{"formula": "HfTa3C2", "sg": "P-3m1", "xc": "DFT-r2SCAN", "density [g/cm³]": 14.36, "energy above competing phases [meV/atom]": 35, "cohesive energy [eV/atom]": 8.27, "states at Fermi level [per eV per atom]": 0.38}
{"formula": "magnesium cadmium zinc selenide (Mg2CdZn2Se5)", "sg": "Imm2", "xc": "DFT-r2SCAN", "lattice thermal conductivity in its best direction at 300 K by the Boltzmann equation in r2SCAN [W/(m K)]": 8.27}
{"formula": "rubidium lead platinum oxide (Rb2Pb2Pt2O7)", "sg": "P-1", "case": "(010) facet", "xc": "DFT-r2SCAN", "ionization potential [eV]": 3.36}
{"formula": "barium silver telluride (Ba2Ag2Te3)", "sg": "C2/m", "xc": "r2SCAN+rVV10", "lattice thermal conductivity along a at 300 K by the Boltzmann equation in r2SCAN [W/(m K)]": 0.49, "lattice thermal conductivity along b at 300 K by the Boltzmann equation in r2SCAN [W/(m K)]": 0.57, "lattice thermal conductivity along c at 300 K by the Boltzmann equation in r2SCAN [W/(m K)]": 0.50, "free path beyond which half of the heat is carried at 300 K by the Boltzmann equation in r2SCAN [nm]": 20.4, "mean lattice thermal conductivity with one isotope of each element at 300 K by the Boltzmann equation in r2SCAN [W/(m K)]": 0.51, "share of the heat-carrying phonons' scattering that is by four-phonon collisions at 300 K by the Boltzmann equation in r2SCAN [%]": 23.3}
{"formula": "calcium palladium aluminum silicide (CaPdAlSi2)", "sg": "I-4m2", "xc": "r2SCAN, quasi-harmonic to first order", "mean linear thermal expansion at 300 K by r2SCAN [10⁻⁶/K]": 14.1, "mean linear thermal expansion from 300 to 1000 K by r2SCAN [10⁻⁶/K]": 15.14, "mean Grüneisen parameter at 300 K by r2SCAN": 1.97, "thermal pressure coefficient at 300 K by r2SCAN [MPa/K]": 4.15}
{"formula": "lanthanum(III) tungstate (La2W3O12)", "sg": "C2/c", "xc": "r2SCAN, quasi-harmonic to first order", "mean linear thermal expansion at 300 K by r2SCAN [10⁻⁶/K]": 6.4, "mean linear thermal expansion from 300 to 1000 K by r2SCAN [10⁻⁶/K]": 7.2, "mean Grüneisen parameter at 300 K by r2SCAN": 0.58, "thermal pressure coefficient at 300 K by r2SCAN [MPa/K]": 1.18, "thermal expansion along a at 300 K by r2SCAN [10⁻⁶/K]": 1.5, "thermal expansion along b at 300 K by r2SCAN [10⁻⁶/K]": 9.4}
{"formula": "β-iron(II) sulfate", "xc": "r2SCAN+U", "shear modulus [GPa]": 40, "Young's modulus [GPa]": 102}
{"formula": "cesium dysprosium beryllium telluride (CsDyBeTe3)", "sg": "Cmcm", "xc": "DFT-r2SCAN", "lattice thermal conductivity along a at 300 K by the Boltzmann equation in r2SCAN [W/(m K)]": 1.34, "lattice thermal conductivity along b at 300 K by the Boltzmann equation in r2SCAN [W/(m K)]": 0.35, "lattice thermal conductivity along c at 300 K by the Boltzmann equation in r2SCAN [W/(m K)]": 0.73, "free path beyond which half of the heat is carried at 300 K by the Boltzmann equation in r2SCAN [nm]": 8.6, "mean lattice thermal conductivity with one isotope of each element at 300 K by the Boltzmann equation in r2SCAN [W/(m K)]": 0.81, "share of the heat-carrying phonons' scattering that is by four-phonon collisions at 300 K by the Boltzmann equation in r2SCAN [%]": 13.5}